Crystal, Case, Method, Remark, Result
"Sc/Sb co-substituted rutile TiO2 (1 Sc and 1 Sb per 8 f.u., each replacing one Ti)", "most stable configuration found, fully relaxed, C2/m symmetry, ideal rutile axes, a ≤ b", PBEsol on r2SCAN+rVV10 geometries, not checked against measurements, mean Z*aa(Ti) 5.95 e; bb component of the Born effective charge tensor averaged over Ti sites 5.95 e; site-averaged BEC of Ti along c 6.87 e; mean Z*aa(Sb) 5.56 e; bb component of the Born effective charge tensor averaged over Sb sites 5.56 e; site-averaged BEC of Sb along c 5.47 e
gas-phase abstraction TiCpCl3 + CH3 → TiCpCl2 + CH3Cl, -, r2SCAN-D4//ωB97X-D3(BJ), the same calculation in ωB97M-V missed its lab check on activation energies; the saddle lies below the separated products, enthalpy barrier at 298 K with respect to the free reactants on the doublet potential energy surface 25.1 kJ/mol